Calculated properties

Mn2Pd5Pt [No. 55] / r2SCAN / electronic DOS at the Fermi energy: 0.83 per eV per atom
Cu2HfSSeTe [No. 12] / r2SCAN / VBM-referenced center of mass of the occupied Te 5p partial DOS: -3.76 eV / Se 4p orbital occupancy per atom: 4.6 / VBM-referenced center of mass of the occupied Se 4p partial DOS: -3.86 eV / S 3p orbital occupancy per atom: 4.7 / VBM-referenced center of mass of the occupied S 3p partial DOS: -4.13 eV